{"formula": "MnV4", "sg": "R-3m, #166", "xc": "DFT-LDA", "N(E) within ~0.2 eV of EF [states/eV per atom]": 1.038}
{"formula": "CaRhF6", "sg": "R-3", "xc": "DFT-LDA", "N(E) within ~0.2 eV of EF [states/eV per atom]": 0.919, "spin polarisation of the electronic states near the Fermi level [%]": -95.70, "largest single-site spin moment (m_max) [μB]": 0.644}
{"formula": "TaCo2Al5", "sg": "I4/mmm", "case": "at 6 GPa", "xc": "r2SCAN+rVV10", "N(E) within ~0.2 eV of EF [states/eV per atom]": 0.144}
{"formula": "PdCo", "sg": "Pm-3m, #221", "case": "in the unit cell of CoNi", "xc": "SCAN", "N(E) within ~0.2 eV of EF [states/eV per atom]": 0.652, "mean magnitude of the group velocity on the Fermi surface [10⁵ m/s]": 5.378, "spin polarisation of the electronic states near the Fermi level [%]": -75.85, "largest single-site spin moment (m_max) [μB]": 2.008, "experiment": "unstrained PdCo (phase not stated): ordered moment = 1.97 μB (for Co, neutron diffraction)"}